Simulation summary

formula; symmetry; case; theory; remark; result
MnCu4Hg5; P4/mmm, no. 123; ε_biax = +2.4% in the (001) plane; DFT (r2SCAN); -; "D(E) averaged from about 0.2 eV below to about 0.2 eV above E_F 0.291 states/eV per atom; near-E_F spin polarization -16.85 %; maximum site-projected spin moment 4.153 μ_B; half-trace of the in-plane stress tensor (compression negative) 0.877 GPa"
Ba2Pt2Pd2As3; I-4m2, no. 119; -; DFT (r2SCAN); -; "D(E) averaged from about 0.2 eV below to about 0.2 eV above E_F 0.381 states/eV per atom; G_H 36.99 GPa; Young's modulus E in the Hill approximation 98.19 GPa; elastic modulus C11 136.9 GPa; elastic modulus C12 69.70 GPa; elastic modulus C13 70.70 GPa"
Ti3SiO; Pm-3m, no. 221; -; hybrid DFT (HSE06); -; D(E) averaged from about 0.2 eV below to about 0.2 eV above E_F 0.540 states/eV per atom
RuSb; Pnma, no. 62; ε_biax = +1.6% in the (010) plane; vdW-DF2; -; "D(E) averaged from about 0.2 eV below to about 0.2 eV above E_F 0.983 states/eV per atom; elastic strain energy 4.416 meV/atom; half-trace of the in-plane stress tensor (compression negative) 2.238 GPa"
PtSn4-type IrSn4; -; +1% [001] uniaxial strain; DFT (PBEsol); doubtful; "D(E) averaged from about 0.2 eV below to about 0.2 eV above E_F 0.408 states/eV per atom; elastic strain energy 1.020 meV/atom"
NbPd; P4/mmm, no. 123; -; r2SCAN-L; -; "D(E) averaged from about 0.2 eV below to about 0.2 eV above E_F 0.807 states/eV per atom; mean Fermi speed 5.013 10⁵ m/s"
Pt6ZnSb; P4/mmm, no. 123; ε_biax = -1.2% in the (001) plane; TM; -; D(E) averaged from about 0.2 eV below to about 0.2 eV above E_F 0.529 states/eV per atom
Ti3Se4Te2; C2/m, no. 12; same cell size and shape as Hf3Se4Te2; DFT-LDA; -; D(E) averaged from about 0.2 eV below to about 0.2 eV above E_F 0.497 states/eV per atom
Nb5WCo4; P4/mmm, no. 123; +1.5% [001] uniaxial strain; r2SCAN+SOC; -; D(E) averaged from about 0.2 eV below to about 0.2 eV above E_F 1.118 states/eV per atom
Zr2Ir3CuSi4; P-4m2; -; DFT (PBEsol); -; "D(E) averaged from about 0.2 eV below to about 0.2 eV above E_F 0.429 states/eV per atom; G_H 42.22 GPa; Young's modulus E in the Hill approximation 118.4 GPa; elastic modulus C11 243.6 GPa; elastic modulus C12 154.4 GPa; elastic modulus C13 201.0 GPa"
NiAl4; I4/m, no. 87; (001)-plane biaxial strain: +2.4%, cell clamped out of plane; DFT (PBEsol); -; "D(E) averaged from about 0.2 eV below to about 0.2 eV above E_F 0.434 states/eV per atom; elastic strain energy 12.17 meV/atom; half-trace of the in-plane stress tensor (compression negative) 5.315 GPa"
DyInSe2; R-3m; -; hybrid DFT (HSE06); -; "D(E) averaged from about 0.2 eV below to about 0.2 eV above E_F 0.907 states/eV per atom; near-E_F spin polarization -85.65 %; maximum site-projected spin moment 4.764 μ_B"